First-principles data

Compound, Space group, Case, Functional, Remark, Result
amorphous oxide with a metal composition of In:Ga:Zn = 4:1:1, -, "In atom (bonded to 5 O and 1 H; to 6 O without the defect; 1.97 Å from the defect) at an O vacancy holding one H (charge -1; as H on metal; the missing O was bonded to 4 In; nearest metals Ga at 1.7 Å, In at 1.7 Å, In at 1.8 Å, In at 3.2 Å and Zn at 3.6 Å)", r2SCAN, "such values missed their lab check, which had only other elements; a learned potential made the glass; it may ionize in a larger cell; metals trap two of the electrons, and in HSE06 such forms are almost never as stable as charge +1", ¹¹⁵In C_Q -188 MHz; asymmetry parameter of the nuclear quadrupole interaction 0.71
Al(CH₃) adsorbed on the Mo(110) surface, -, -, RPBE//rev-vdW-DF2, the same calculation in rev-vdW-DF2 missed its lab check, "reaction energy of formation from solid aluminum, gaseous CH₄ and gaseous H₂ -0.35 eV"
3-hexyne adsorbed on bare Cu2O(111), -, "coverage 0.81 per nm², intact", ωB97M-V//r2SCAN+rVV10, "the surface is metastable, as it has a lower form; a bond of the surface opens", "E_slab+ads − E_slab − E_ads,free -1.78 eV"
F-terminated Si(100)-(2×1) (one F per dimer atom), -, "one impact of a neutral 50 eV Ar atom, incident along the normal, on a line that passes 1.31 Å from Si 2.5 Å below the top and 0.63 Å from Si 3.9 Å below the top, slab at 0 K, depths below the host's highest atom, negative above it", r2SCAN molecular dynamics, "one trajectory, not a mean", depth z of the projectile 521 fs into the simulation 2.72 Å
Ni_ad on Ni/Si-terminated L1_2-Ni₃Si(111), -, unreconstructed, RPBE, not checked against measurements; uses lower magnetic states in which it wasn't relaxed, "E_f,eff (300 °C, stoichiometric bulk reference) 1.02 eV"
(010) YF₃, -, "reaction Y(hfac)2* + F* + Hhfac(g) → Y(hfac)3* + HF(g) at a top Y atom (originally bonded to 8 F), lateral cell area of 1.66 nm²", HSE06-D3(BJ)//r2SCAN+rVV10, not checked against measurements; a state may be metastable; crowded by its periodic images, reaction energy of ligand uptake 1.48 eV
activated complex in the gas-phase protolytic reaction between SiCl₄ and H₂O that yields SiCl₃OH and HCl, -, singlet reaction channel, ωB97X-D3(BJ), -, r(Si–Cl) for the bond being broken 2.52 Å; Mayer bond order of the scissile silicon–chlorine bond 0.57; r(H–O) for the bond being broken 1.10 Å; Mayer bond order of the scissile hydrogen–oxygen bond 0.56; Si···O separation in the nascent bond 1.76 Å; Mayer bond order (MBO) of the Si–O bond being formed 0.90
an isolated pair of neutral Br and Hg atoms, -, "lowest electronic state found, head-on collision, by centre-of-mass energy", scalar-relativistic r2SCAN, not checked against measurements, minimum interatomic separation R_min in a collision at 1000 eV 0.705 Å; minimum interatomic separation R_min in a collision at 3000 eV 0.515 Å
[V(OH)(H₂O)₅]2+ cation in aqueous media, -, "six-coordinate octahedral, total spin 1", ωB97M-V/SMD//B3LYP-D4 with no outer waters, -, intrinsic atomic orbital (IAO) charge of the V atom 1.49 e; average IAO charge per water ligand 0.19 e; hydroxide ligand IAO charge -0.41 e; max q_IAO(H) 0.450 e; V spin population 2.00
[AuCl(OH)]⁻ in aqueous solution, -, linear singlet complex, B3LYP-D4/C-PCM with no outer waters, -, internuclear distance of the Au–Cl bond 2.313 Å; Au–OH bond length 2.036 Å
K + Se system (two neutral atoms in free space), -, "lowest electronic state found, unrestricted calculation", scalar-relativistic r2SCAN, -, N↑ − N↓ at 0.2 Å separation 1; N↑ − N↓ at 0.25 Å separation 1; N↑ − N↓ at 0.3 Å separation 1; N↑ − N↓ at 0.35 Å separation 1; N↑ − N↓ at 0.4 Å separation 1; N↑ − N↓ at 0.45 Å separation 3
amorphous Si₃N₄ surface with 4.3 NH₂ nm⁻² and 4.3 NH nm⁻², -, "reaction N-H* + Hf(MeCp)2Me2 → N-Hf(MeCp)2Me* + CH4 (Hf(MeCp)2Me2 = dimethylbis(methylcyclopentadienyl)hafnium) at a full inhibitor layer of acetylacetone (enol) (bound by Hacac + NH2* → C5H7O2* + NH3; 3.4 per nm²), less one molecule per cell,, lateral cell area: 1.16 nm²", ωB97M-V//r2SCAN+rVV10, not checked against measurements; a spectator ligand has slipped on or left its metal; its edge-sharing tetrahedra may be unusually reactive; one patch of a glass that a learned potential made; the slab has a lower form, ΔE_rxn (separated reactants → adsorbed products) 0.94 eV
free-standing (101) slab of polar orthorhombic (Pca21) HfO₂ with 8 cation layers, -, "polar axis: c, cell: 1x2 (73 Å²), positive face: F⁻ added, negative face: F replaces O, 1 of each per cell", one-shot HSE06 on r2SCAN+rVV10 orbitals and geometries, this method missed its lab check; the k-mesh can miss a band edge, depth of the bulk valence band maximum below the vacuum level of the positive polar face 7.18 eV; ionization energy from the bulk VBM at the negative polar surface 8.66 eV
alpha-alumina, #167, "vacancy–N defect pair (V(O)–N(O)), charge +3, atom: Al with 3 O at 1.75 to 1.76 Å and 1 N at 1.80 Å, 1.8 Å from the defect", HSE06 ΔSCF on r2SCAN geometries, "such values missed their lab check, which had only other elements", ΔBE(Al 2p) vs. defect-free bulk 0.75 eV
amorphous SiO₂ film surface with an areal OH density of 4.1/nm², -, "reaction O-H* + MoO2Cl2 → O-MoO2Cl* + HCl at a full inhibitor layer of aniline (bound by aniline + OH* → C6H6N* + H2O; 3.4 per nm²), 1.45 nm² supercell, gas pressure 10 Pa", transition-state theory on r2SCAN+rVV10, not checked against measurements; one patch of a glass that a learned potential made; the slab has a lower form; with estimated vibrations, "activation energy of the reaction from the adsorbed state, from the local Arrhenius slope at 400 °C 1.65 eV; log10 of the prefactor of the reaction from the adsorbed state in s⁻¹ at 400 °C 12.4; base-10 logarithm of the unimolecular rate constant from the adsorbed state in s⁻¹ at 400 °C 0.0; log10(k_rev/s⁻¹) at 400 °C 4.1; log10 of the reaction probability per impingement at T = 400 °C -13.1"
"amorphous Si₃₆N₂₂C₂₈H₅₄ (SiCN:H, [H] = 39 at.%)", -, "reaction Si-H + NH3 → Si-NH2 + H2 of one molecule with one Si-H bond, attack at Si bearing 1 H and 3 C, leaving H attached to 1 Si, one 1.49 Å bond chosen as representative", transition-state theory on r2SCAN+rVV10, not checked against measurements; the glass is a bond-switching model; no tunnelling or back reaction, "base-10 logarithm of the ZPE-inclusive rate prefactor in s⁻¹ at 25 °C 14.9; log₁₀ k (k in s⁻¹, from the reactant complex, 400 °C) 0.3; log10 of the reaction rate per bond in s⁻¹ at 400 °C, in equilibrium with the gas at 1 bar -6.6; base-10 logarithm of the ZPE-inclusive rate prefactor in s⁻¹ at 400 °C 13.5; log₁₀ k (k in s⁻¹, from the reactant complex, 900 °C) 5.5; log10 of the reaction rate per bond in s⁻¹ at 900 °C, in equilibrium with the gas at 1 bar -1.2"
Ruddlesden-Popper phase Sr₃Ti₂O₇, -, "(001) film at +2% biaxial strain, space group Fmm2, the ideal Ruddlesden-Popper cell's axes a ≤ b", r2SCAN+rVV10, "not checked against measurements; functionals give different space groups; the cell is polar, so this may be a frozen ferroelectric's response", polarization P from ionic displacements and formal charges 12.8 μC/cm²
a-Ga-Zn-O (cation ratio Ga:Zn = 2:1), -, "O atom (bonded to 1 Ga and 2 Zn; 3.73 Å from the defect) at an O vacancy holding two H (charge +2; as one H on metal and a hydroxyl; the missing O was bonded to 3 Ga; nearest metals Ga at 1.6 Å, Ga at 2.0 Å, Ga at 2.7 Å, Ga at 3.4 Å and Ga at 3.4 Å)", HSE06 on r2SCAN geometries, such values missed their lab check; a learned potential made the glass; includes a lasting rearrangement of the glass, ¹⁷O quadrupole coupling C_Q (eQV_zz/h) 5.24 MHz
RuH₂(CO)₂(g) dissociating to RuH₂(CO)(g) and CO(g), -, -, r2SCAN-D4//ωB97X-D3(BJ), not checked against measurements, ΔE_diss(0 K) 1.91 eV
beta-gallium oxide, #12, "N on the O site, O site with Ga coordination number 3 and average bond distance 1.91 Å, supercell moment 1 μB for charge +4, 0 μB for charge +3", r2SCAN, it has rearranged away from the named sites; the same atoms are lower as another defect; one charge is never the lowest (negative U); the spin is unsure; such values missed their lab check, "effective phonon energy at charge +4, +4/+3 configuration coordinate 32 meV; Franck–Condon shift dFC in charge state +3, from the geometry of charge state +4 1.58 eV; SHR in charge state +3, from the geometry of charge state +4 39; effective phonon energy at charge +3, +4/+3 configuration coordinate 36 meV; photoluminescence linewidth at 0 K for recombination of a conduction-band electron with the defect in charge state +4 0.56 eV"
Si–C bond-breaking reaction of Si(OH)F₂-CH₂SiH₃ (a cluster modeling SiC or SiCO) with OH⁻ in water, -, "3 extra explicit H2O, [etchant] = 1 M, associative pathway", LC-ωPBE-D3(BJ)/SMD//B3LYP-D4, this method missed its lab check; the change with temperature is unreliable, log10 of the per-bond transition state theory rate in s⁻¹ at 80 °C in 1 M etchant -7.4
gaseous AuCl(PMe3)⁺, -, "doublet, cation of: chloro(trimethylphosphine)gold", ωB97X-D3(BJ), -, Au–Cl distance 2.237 Å; Au–P distance 2.278 Å; Cl–Au–P interatomic angle 138 degrees
"Pca2₁ ZrO₂ with 3.12% Sr on cation sites, compensated by vacancies on 1.56% of O sites", -, "no applied stress, one quasirandom Zr₃₁SrO₆₃ supercell, lowest-energy route found for polarity inversion of 32 f.u., path unconstrained", r2SCAN+rVV10, not checked against measurements; the saddle is unconfirmed, energy barrier for polarization reversal 28.5 meV per formula unit
amorphous In-Ga oxide (In:Ga = 3:1), -, "Ga atom (with a share of the trapped electrons; neighbours O at 1.85, 1.93 and 1.94 Å; nearest metal In at 2.71 Å; 1.51 Å from the defect) at an O vacancy (charge 0; the missing O was bonded to 1 In and 2 Ga; nearest metals Ga at 1.5 Å, In at 1.9 Å, Ga at 2.4 Å, Ga at 2.7 Å and Ga at 3.5 Å)", r2SCAN, a learned potential made the glass, Δns in the atomic sphere relative to the same atom without the defect 0.08